[r2SCAN+rVV10] hydroxylated α-Al2O3(0001), with 15.3 bridging OH per nm², band of the O-H stretch of OH bonded to two Al (the higher in wavenumber of 2 such; 2 modes per cell) at the reacting site before the step O-H* + MoOCl4 → O-MoOCl3* + HCl, 1.4 nm² cell (remark: such values missed their lab check in r2SCAN+rVV10): intensity-weighted band centre (harmonic) = 3865 1/cm, anharmonic frequency (Morse estimate) = 3678 1/cm, vibrational wavenumber in the harmonic approximation with hydrogen exchanged for deuterium = 2813 1/cm
[HSE06 on r2SCAN geometries] a-In–Ga–Zn–O with cation ratio In:Ga:Zn = 1:3:2, Ga atom (neighbours O at 1.83, 1.89 and 1.93 Å; H at 1.55 Å; nearest metal Ga at 3.11 Å; 1.55 Å from the defect) at an O vacancy holding one H (charge -1; as H on metal; the missing O was bonded to 3 Ga; nearest metals Ga at 1.4 Å, In at 2.1 Å, Zn at 2.4 Å, Ga at 3.3 Å and Ga at 3.4 Å) (remark: such values missed their lab check; a learned potential made the glass; metals trap two of the electrons, and in HSE06 such forms are almost never as stable as charge +1): gallium-71 quadrupolar coupling C_Q = -28.3 MHz, quadrupolar asymmetry = 0.39
[harmonic transition-state theory on RPBE//rev-vdW-DF2] CCN* → C2* + N* on Al/Rh-terminated RhAl(110): log10(k_1/s⁻¹), forward step, T = 200 °C = -13.1, log10(k_1/s⁻¹), forward step, T = 300 °C = -8.7, log10(k_1/s⁻¹), forward step, T = 400 °C = -5.6, log10 k_b (s⁻¹ per site, unit coverages) at 300 °C = -3.9
[B2GP-PLYP-D3(BJ)//ωB97X-D3(BJ)] gas-phase electron-impact dissociative ionization InH3(NH3) + e⁻ → InH3⁺ (weakly bound complex) + NH3 + 2e⁻ (remark: not checked against measurements): thermochemical threshold E_th(0 K) = 10.20 eV
[transition-state theory on r2SCAN+rVV10] Au monomer on Al(111) (remark: this method missed its lab check on barriers; the prefactor is assumed, and may be tenfold off): atomic exchange rate per path, adatom with surface atom, at 25 °C = 43 s⁻¹, atomic exchange rate per path, adatom with surface atom, at 100 °C = 5600 s⁻¹, atomic exchange rate per path, adatom with surface atom, at 250 °C = 1.4e+06 s⁻¹, atomic exchange rate per path, adatom with surface atom, at 400 °C = 3.1e+07 s⁻¹
[rev-vdW-DF2] SiI3 on Co/Si-terminated CoSi(100) with 7.7 preadsorbed O atoms/nm², lateral cell area: 1.17 nm² (remark: this method missed its lab check on clean surfaces; the surface itself rearranges; the layer rearranges into a lower form than its reference; the layer has a lower arrangement that the search missed): formation energy relative to HI(g), SiH4(g) and H2(g) = -4.33 eV
[PBEsol] W monomer on Ru(10-10): d_min(adatom–Ru) at the saddle point of the lowest-energy hopping path = 2.27 angstrom, height above the topmost atom of the clean surface at the saddle point of the lowest-barrier hop = 1.37 angstrom, Bader charge at the saddle point of the lowest-barrier hop = 0.45 e, magnitude of the adatom's Hirshfeld spin moment at the transition state of the lowest-barrier hop = 0.00 Bohr magnetons
[ωB97M-V without VV10//ωB97X-D3(BJ)] gaseous AuCl3, name: gold trichloride (remark: not checked against measurements): electronic contribution to the mean static polarizability = 13.0 Å3
[PBE0-D3(BJ)/SMD//B3LYP-D4] aqueous cleavage of the Ge-N bond of Ge(OH)3-NHGeH3 (a cluster model of germanium oxynitride) by F⁻, 3 added explicit waters, c(etchant) = 1 mol/L, along the associative path (remark: this method missed its lab check): complexation free energy at 25 °C (reactant complex minus separated reactants) = 16.3 kJ mol⁻¹, free energy of the Ge–F bond-forming transition state TS1 relative to the isolated reactants at 25 °C = 34.7 kJ mol⁻¹, free energy of intermediate 1 (adduct) at 25 °C with respect to the separated reactants = 22.1 kJ mol⁻¹, ΔG of TS2 vs. separated reactants (H transfer, 25 °C) = 44.8 kJ mol⁻¹, second-intermediate free energy referenced to the free reactants (adduct, 25 °C) = 42.9 kJ mol⁻¹, relative Gibbs energy of intermediate 3 (adduct, 25 °C, separated reactants = 0) = 34.0 kJ mol⁻¹
[HSE06] interstitial H near the interface of amorphous Al2O3 on amorphous InGaZnO4, 0.1 Å into the amorphous Al2O3 from interface 2, bonded to 1 O at charge +1, bonded to 1 Ga at charge -1 (remark: one site in one model; one charge is only metastable; its depth differs with its charge; this method missed its lab check; includes rebonding): mass-weighted atomic displacement on charge capture or emission, ΔQ (+1/-1) = 12.9 amu^½ Å
[transition-state theory on optB88-vdW//r2SCAN+rVV10] clean TiN(100) surface, reaction CH3S* → CH3* + S* at a full inhibitor layer of methanethiol (bound by MeSH → CH3S* + ½ H2; 6.2 per nm²), slab cell with a surface area of 1.78 nm² (remark: r2SCAN+rVV10 missed its lab check on layers' densities and losses; the product can fall back, so it assumes a further step that takes 1 s; the products may lie far above their lowest places): log₁₀ of the net reaction rate per surface site (s⁻¹) at 150 °C, side reactions ignored = -12.2, log₁₀ of the net reaction rate per surface site (s⁻¹) at 250 °C, side reactions ignored = -9.9, log₁₀ of the net reaction rate per surface site (s⁻¹) at 350 °C, side reactions ignored = -8.3, log₁₀ of the net reaction rate per surface site (s⁻¹) at 450 °C, side reactions ignored = -7.1
[r2SCAN] amorphous InZnO_x (In/Zn = 2/1), In atom (bonded to 4 O at 2.05 to 2.12 Å), sample 1, generated by quenching, no defect introduced (remark: such values missed their lab check, which had only other elements; a learned potential made the glass): ¹¹⁵In nuclear quadrupole coupling constant (C_Q) = 191 MHz, quadrupolar asymmetry = 0.76
[PBE0-D3(BJ)//ωB97X-D3(BJ)] dissociation of gaseous YO into Y and O atoms (remark: not checked against measurements; an atom's spin-orbit lowering may be too small): D_0 = 7.13 eV
[r2SCAN] Mo (#229), compressed along the [111] axis, cell otherwise free to relax (remark: past the first instability in r2SCAN): interatomic distance of the Mo-Mo neighbours stretched most by the load at 24% strain in compression = 2.930 angstrom, interatomic distance of the Mo-Mo neighbours stretched most by the load at 26% strain in compression = 2.960 angstrom, interatomic distance of the Mo-Mo neighbours stretched most by the load at 28% strain in compression = 3.006 angstrom, interatomic distance of the Mo-Mo neighbours stretched most by the load at 30% strain in compression = 3.052 angstrom
[HSE06] tetragonal BaTiO3, Mo substituting for Ti (remark: the perfect host is probably unstable at 0 K; less sure for a partly filled d or f shell; the host's gap is unsure): (+2/+1) level relative to the valence band maximum = 2.38 eV, (+2/+1) level's depth below the conduction band minimum = 0.99 eV, (+1/−1) level relative to the valence band maximum = 2.67 eV, (+1/−1) level's depth below the conduction band minimum = 0.69 eV, (−1/−3) level relative to the valence band maximum = 2.96 eV, (−1/−3) level's depth below the conduction band minimum = 0.40 eV
[r2SCAN+rVV10] a free-standing (111) film of 8 cation layers cut from polar orthorhombic (Pca21) ZrO2, polar axis c, bare (remark: not checked against measurements): effective coordination number (ECoN) of cation layer 1 from the positive polar face = 5.4, effective coordination number (ECoN) of cation layer 2 from the positive polar face = 6.7, effective coordination number (ECoN) of cation layer 3 from the positive polar face = 6.6, effective coordination number (ECoN) of cation layer 4 from the positive polar face = 6.5, effective coordination number (ECoN) of cation layer 5 from the positive polar face = 6.5, effective coordination number (ECoN) of cation layer 6 from the positive polar face = 6.5
[ωB97M-V/SMD//B3LYP-D4] 3rd TS of Ge-O scission in GeO2 wet etching (etchant HF, water solvent, cluster model Ge(OH)3-OGeH3), 3 further explicit waters, etchant at 1 mol/L, associative path; at this point: Ge-O breaks: WBI(Ge–O_leaving) = 0.07, IAO charge on the central Ge atom = 1.81 e, intrinsic atomic orbital (IAO) charge of the departing oxygen = -0.85 e
[r2SCAN+rVV10] single Co atom on freestanding pristine monolayer 1T-PtSe2 (remark: not checked against measurements): penetration barrier through the sheet from the landing site = 0.80 eV, activation energy for penetration of the sheet from its lowest-energy site = 1.02 eV
[r2SCAN+rVV10] α-cristobalite SiO2(101) with single silanols (one OH per surface Si) at 4.9 per nm², reaction O-Zr(NEtMe)3* + H2O → O-Zr(NEtMe)2(OH)* + HNEtMe (co-reactant's ligand exchange; following O-H* + Zr(NEtMe)4 → O-Zr(NEtMe)3* + HNEtMe; the grafted Zr is bonded to one O and one OH of the surface), lateral cell area of 1.63 nm² (remark: not checked against measurements): reactant adsorption energy (negative if bound) = -0.79 eV, E(separated products) − E(separated reactants) = -0.63 eV
[PBE0-D3(BJ)//ωB97X-D3(BJ)] gas-phase dissociative electron attachment e⁻ + TiCpBr2 → TiBr2⁻ + Cp (remark: not checked against measurements; a ground state's spin is unsure): thermochemical threshold E_th(0 K) = 2.49 eV
[r2SCAN with semicore states] amorphous In-Ga-Zn oxide (In:Ga:Zn = 1:2:1), O atom (bonded to 1 In, 1 Ga and 1 Zn at 1.85 to 2.13 Å), defect-free, quenched sample 2 (remark: such values missed their lab check; a learned potential made the glass): ¹⁷O C_Q = 4.33 MHz
[transition-state theory with Eckart tunneling on ωB97M-V//ωB97X-D3(BJ)] silylation channel of the gas-phase TiCl4 + SiHCl3 reaction leading to Ti(SiCl3)Cl3 + HCl (remark: not checked against measurements): log10 k at 100 °C (high-pressure limit, k in cm³ molecule⁻¹ s⁻¹) = -42.9, log10 k at 200 °C (high-pressure limit, k in cm³ molecule⁻¹ s⁻¹) = -36.8, log10 k at 300 °C (high-pressure limit, k in cm³ molecule⁻¹ s⁻¹) = -32.8, log10 k at 400 °C (high-pressure limit, k in cm³ molecule⁻¹ s⁻¹) = -29.9
[harmonic transition-state theory on RPBE//rev-vdW-DF2] breakdown of CCC already adsorbed on Al/Ir-terminated IrAl(110) into C2* and adsorbed C: log10(k_1/s⁻¹), forward step, T = 200 °C = -1.7, log10(k_1/s⁻¹), forward step, T = 300 °C = 0.8, log10(k_1/s⁻¹), forward step, T = 400 °C = 2.6, log10 k_b (s⁻¹ per site, unit coverages) at 300 °C = 2.4
[HSE06 on r2SCAN+rVV10 geometries] magnesium and silicon co-doped GaN, rocksalt phase, at 8.33% and 8.33% of the cation sites, respectively, stress-free, Ga40Mg4Si4N48 SQS supercell, one configuration (remark: the same calculation in r2SCAN+rVV10 missed its lab check): energy referenced to the wurtzite polymorph = 817.6 meV per formula unit
[LAK on r2SCAN geometries] amorphous InGaO_x (In/Ga = 1/1), O atom (bonded to 3 In and 1 Ga; to 2 In and 1 Ga without the defect; 3.44 Å from the defect) at an O vacancy holding one H (charge -1; as H on metal; the missing O was bonded to 2 In and 1 Ga; nearest metals In at 1.8 Å, In at 2.1 Å, Ga at 2.1 Å, In at 3.7 Å and Ga at 3.7 Å) (remark: such values missed their lab check; a learned potential made the glass; metals trap two of the electrons, and in HSE06 such forms are almost never as stable as charge +1): ¹⁷O C_Q = -2.00 MHz
[HSE06] InGaZnO4 (P2/m), Sn on Ga's site next to a vacancy of Ga, Ga and Zn ordered in rows, charge -1, spin 1/2, about C1 symmetry, nucleus: In with 6 O at 2.09 to 2.25 Å, 4.81 Å from the atom with the most spin (remark: this charge is never the stable one; the isotropic part lacks core polarization): ¹¹⁵In isotropic hyperfine constant = -13.5 MHz, ¹¹⁵In dipolar hyperfine coupling T (A∥ = A_iso + 2T) = 0.43 MHz
[RPBE on rescaled r2SCAN geometries] added oxygen atom in amorphous Ti42Si8N50, mean across simulation boxes, uncorrected for zero-point motion (remark: not checked against measurements; a learned potential made the glass): energy of solution per solute atom at the most favorable site with respect to gas-phase triplet O2 = -3.95 eV
[CCSD(T)//PBE0-D3(BJ)] gas-phase reaction [GaMe2(SMe)]2 → 2 GaMe2(SMe) (remark: not checked against measurements): dissociation enthalpy at 298 K = 141.8 kJ mol⁻¹
[PBE0-D3(BJ)] the gas-phase reaction TaCl4Br → TaCl4 + Br: initial-state Ta-Br bond length for the ligand that is lost = 2.416 angstrom, cumulative Wiberg-Mayer bond order of the leaving ligand to the remaining fragment = 1.11, relaxed force constant of the breaking bond = 201 N/m, sum of Bader atomic charges over the leaving ligand in the reactant = -0.45 e, non-ZPE-corrected dissociation energy to fragments in their unrelaxed geometries = 391 kJ mol⁻¹
[r2SCAN] amorphous In-Ga-Zn oxide (In:Ga:Zn = 10:1:1), In atom (bonded to 6 O; 2.60 Å from the defect) at interstitial H (charge -1; as a hydroxyl; nearest metals Zn at 2.5 Å, In at 2.6 Å, In at 2.7 Å, In at 3.4 Å and In at 3.6 Å) (remark: not checked against measurements; a learned potential made the glass; it may ionize in a larger cell; metals trap two of the electrons, and in HSE06 such forms are almost never as stable as charge +1; includes a lasting rearrangement of the glass; without the cell's charged background, about 0.2 eV higher per unit of positive charge; with the core hole its sign may differ): In 1s binding energy shift in the initial-state approximation, relative to the In mean in the pristine film = -0.34 eV, defect-induced initial-state shift in the In 1s binding energy of the same atom = -0.07 eV
[HSE06-D3(BJ) on r2SCAN+rVV10 geometries] one Br atom on free-standing graphene with a single C vacancy (remark: r2SCAN+rVV10 missed the one such barrier measured; partly strain, at r2SCAN+rVV10's lattice constant): transition-state energy for permeation relative to the free atom = 2.93 eV, energy relative to ½ Br2 (at the transition state for passing through) = 4.08 eV
[r2SCAN] O at the symmetric Σ7 [-111] tilt grain boundary on the (321) plane in bcc W, preferred segregation site, areal solute density 1/0.94 nm⁻²: nearest W neighbor distance of the O solute = 2.02 angstrom, Bader charge on the O solute atom = -1.27 e, site volume of the O solute from Voronoi tessellation = 13.0 Å3